Calculated properties

With r²SCAN, with faces that a learned potential relaxed and DFT didn't, we obtain for orthorhombic Rb5DyO4 [Pbca] a 5 nm particle formation energy from slabs optimized with a machine learning potential rather than DFT of -1.740 eV per atom.
Calculations on the rhombohedral Fe6CoGe (11-20) surface [R-3m] with DFT-r2SCAN yield a specific surface energy of 2.2 J/m².
Calculations on tetragonal Y4Al2O [I4/mmm] with DFT-r2SCAN yield an atomic volume of 24 A^3/atom.
Calculations on orthorhombic DyTaN2 [Pnma] with DFT-r2SCAN yield an E_f of -1.7 eV per atom.
Calculations on a neutral copper vacancy (VCu) in orthorhombic Y2CuS [Cmcm] (Cu-rich growth conditions) with DFT-r2SCAN yield a formation energy of 1.1 eV.
Calculations on cubic BiIrSe [P213] with DFT-r2SCAN yield an atomic volume of 21 A^3/atom.
Calculations on monoclinic InTe2Se [P21/c] with r²SCAN+rVV10 yield a bulk modulus of 23 GPa.
Calculations on Ga4GeC4 [P63mc] with DFT-HSE06 yield a computed band gap of 1.5 eV.
With r²SCAN+rVV10, we obtain for monoclinic Sr3Ac2Sn4 [P21/c] an atomic volume of 35 A^3/atom.
Calculations on orthorhombic UTi3Tc4 [Pmmm] with DFT-r2SCAN yield an atomic volume of 16 A^3/atom.
Calculations on cubic V6FeAl [Pm-3] (double counting: fixed, kelvin: 600) with r²SCAN+DMFT at 600 K with a fixed double counting, paramagnetic yield a DMFT gap in the paramagnetic phase of 0.0 eV, a DMFT mass enhancement of 1.23, a Sommerfeld constant per formula unit calculated within DMFT of 16.7 mJ/(mol K²), a max. long-lived local moment mz (DMFT, PM phase) of 0.16 Bohr magnetons and a largest instantaneous local magnetic moment along one axis from DMFT of 1.85 Bohr magnetons.
Calculations on a neutral cadmium vacancy (VCd) in tetragonal KAu2Cd4 [I4/mmm] (Cd-rich growth conditions) with DFT-r2SCAN yield a formation energy of 0.2 eV.
With DFT-r2SCAN, we obtain for the (111) surface of Nb5Si2As [I4/mcm] a specific surface energy of 2.3 J/m².
Calculations on tetragonal In4As3P [I-42m] with r²SCAN+rVV10 yield a density of 5.41 g/cm3, a signed distance to the hull of all other phases (positive above) of 2 meV per atom and a cohesive energy per atom of 3.27 eV per atom.
With r²SCAN+rVV10, we obtain for the (101) surface of CuHg2GaSe4 [I-4] a specific surface energy of 0.5 J/m².
With DFT-r2SCAN, we obtain for hexagonal ThPtGa [P-62m] a net spin moment of 0.0 μB/atom.
Calculations on rhombohedral KBiTe2 [R-3m] with r²SCAN+rVV10 yield a density of 5.75 g/cm3, a signed distance to the hull of all other phases (positive above) of -60 meV per atom and a cohesive energy per atom of 2.85 eV per atom.
With HSEsol, we obtain for orthorhombic In32TeSe32S15 [Imm2] a computed band-gap energy (incl. SOC) of 2.17 eV, a density of 4.27 g/cm3 and a signed distance to the hull of all other phases (positive above) of 49 meV per atom.
Calculations on rhombohedral Sr4MoO6 [R-3c] with DFT-r2SCAN yield a net spin moment of 0.0 μB/atom.
With DFT-r2SCAN, we obtain for BaAu [Pnma] a net spin moment of 0.0 μB/atom.
With r²SCANh, we obtain for hexagonal SrCuP [P63/mmc] a net spin moment of 0.0 μB/atom.
Calculations on orthorhombic SbAsSe3 [Pnma] with DFT-r2SCAN yield an optical dielectric constant calculated with r2SCAN of 17.58.
With DFT-r2SCAN, we obtain for the monoclinic Cu11In9 (20-1) surface [P2/m] a specific surface energy of 1.0 J/m².
With DFT-r2SCAN, we obtain for monoclinic K2TlGdI6 [C2] an E_f of -1.5 eV per atom.